compound	symmetry	functional	result
Sc₂MgPd₄Ga	P4/mmm, no. 123	r²SCAN	Mg-site Vzz 0.05 ×10²¹ V/m²; Mg quadrupolar asymmetry parameter ηQ 0.00; magnitude of CQ(Mg) 0.243 MHz; highest Mg NQR frequency 0.073 MHz; Pd-site Vzz 2.31 ×10²¹ V/m²; Pd quadrupolar asymmetry parameter ηQ 0.70
SrCaMgZn	P4mm	r²SCAN	Sr-site Vzz -1.51 ×10²¹ V/m²; Sr quadrupolar asymmetry parameter ηQ 0.00; magnitude of CQ(Sr) 11.1 MHz; highest Sr NQR frequency 1.85 MHz; Ca-site Vzz 0.76 ×10²¹ V/m²; Ca quadrupolar asymmetry parameter ηQ 0.00
La2ZnCrO6	P-1	r²SCAN+U	La-site Vzz -10.1 ×10²¹ V/m²; La quadrupolar asymmetry parameter ηQ 0.60; magnitude of CQ(La) 50.3 MHz; highest La NQR frequency 10.4 MHz; Zn-site Vzz -1.28 ×10²¹ V/m²; Zn quadrupolar asymmetry parameter ηQ 0.48
MnOF	C2/m, no. 12	r²SCAN+U	O-site Vzz -8.71 ×10²¹ V/m²; O quadrupolar asymmetry parameter ηQ 0.30; magnitude of CQ(O) 5.39 MHz; highest O NQR frequency 1.59 MHz; F-site Vzz -8.95 ×10²¹ V/m²; F quadrupolar asymmetry parameter ηQ 0.69
BaPt₅Ge₃	Cmcm, no. 63	r²SCAN	Ba-site Vzz 3.60 ×10²¹ V/m²; Ba quadrupolar asymmetry parameter ηQ 0.86; magnitude of CQ(Ba) 20.5 MHz; highest Ba NQR frequency 11.5 MHz
RbK2CuF6	P21/c	r²SCAN	Rb-site Vzz -2.66 ×10²¹ V/m²; Rb quadrupolar asymmetry parameter ηQ 0.77; magnitude of CQ(Rb) 8.57 MHz; highest Rb NQR frequency 4.69 MHz; K-site Vzz -1.46 ×10²¹ V/m²; K quadrupolar asymmetry parameter ηQ 0.96
Y2Sc2Sn2O	I4/mmm	r²SCAN	Y-site Vzz 1.94 ×10²¹ V/m²; Y quadrupolar asymmetry parameter ηQ 0.00; Sc-site Vzz -2.61 ×10²¹ V/m²; Sc quadrupolar asymmetry parameter ηQ 0.24; magnitude of CQ(Sc) 13.9 MHz; highest Sc NQR frequency 2.96 MHz
Tl₂HfBr₄F₂	C2/m, no. 12	r²SCAN+rVV10	Tl-site Vzz -3.63 ×10²¹ V/m²; Tl quadrupolar asymmetry parameter ηQ 0.51; Hf-site Vzz -49.5 ×10²¹ V/m²; Hf quadrupolar asymmetry parameter ηQ 0.03; magnitude of CQ(Hf) 4036 MHz; highest Hf NQR frequency 865 MHz
SrSc₂Ir₉	R3̄m, no. 166	r²SCAN	Sr-site Vzz 6.57 ×10²¹ V/m²; Sr quadrupolar asymmetry parameter ηQ 0.00; magnitude of CQ(Sr) 48.4 MHz; highest Sr NQR frequency 8.07 MHz; Sc-site Vzz 1.44 ×10²¹ V/m²; Sc quadrupolar asymmetry parameter ηQ 0.00
Zr₂NbBi	P4/mmm, no. 123	r²SCAN	Zr-site Vzz -1.60 ×10²¹ V/m²; Zr quadrupolar asymmetry parameter ηQ 0.00; magnitude of CQ(Zr) 6.82 MHz; highest Zr NQR frequency 2.05 MHz; Nb-site Vzz 12.0 ×10²¹ V/m²; Nb quadrupolar asymmetry parameter ηQ 0.00
Cd₃In₂Se₃S₃	R3, no. 146	r²SCAN+rVV10	Cd-site Vzz -8.12 ×10²¹ V/m²; Cd quadrupolar asymmetry parameter ηQ 0.34; S-site Vzz -9.33 ×10²¹ V/m²; S quadrupolar asymmetry parameter ηQ 0.66; magnitude of CQ(S) 15.7 MHz; highest S NQR frequency 8.37 MHz
C₈H₈CdN₆S₂	P2₁/c, no. 14	r²SCAN+rVV10	Cd-site Vzz 13.3 ×10²¹ V/m²; Cd quadrupolar asymmetry parameter ηQ 0.84; S-site Vzz 21.1 ×10²¹ V/m²; S quadrupolar asymmetry parameter ηQ 0.14; magnitude of CQ(S) 35.4 MHz; highest S NQR frequency 17.8 MHz
HfSn	P2₁3, no. 198	r²SCAN	Hf-site Vzz 6.95 ×10²¹ V/m²; Hf quadrupolar asymmetry parameter ηQ 0.00; magnitude of CQ(Hf) 566 MHz; highest Hf NQR frequency 121 MHz; Sn-site Vzz -11.9 ×10²¹ V/m²; Sn quadrupolar asymmetry parameter ηQ 0.00
CuAl₃	P4₂/n, no. 86	r²SCAN	Cu-site Vzz -1.36 ×10²¹ V/m²; Cu quadrupolar asymmetry parameter ηQ 0.29; magnitude of CQ(Cu) 7.24 MHz; highest Cu NQR frequency 3.67 MHz
RbRhNpS₃	P2₁/m, no. 11	r²SCAN+rVV10	Rb-site Vzz -3.27 ×10²¹ V/m²; Rb quadrupolar asymmetry parameter ηQ 0.31; magnitude of CQ(Rb) 10.6 MHz; highest Rb NQR frequency 5.37 MHz; Rh-site Vzz -6.52 ×10²¹ V/m²; Rh quadrupolar asymmetry parameter ηQ 0.64
CoMo₂Sb₂O₁₀	C2/c, no. 15	r²SCAN+U	Co-site Vzz 8.83 ×10²¹ V/m²; Co quadrupolar asymmetry parameter ηQ 0.70; magnitude of CQ(Co) 89.7 MHz; highest Co NQR frequency 18.2 MHz; Mo-site Vzz 8.87 ×10²¹ V/m²; Mo quadrupolar asymmetry parameter ηQ 0.76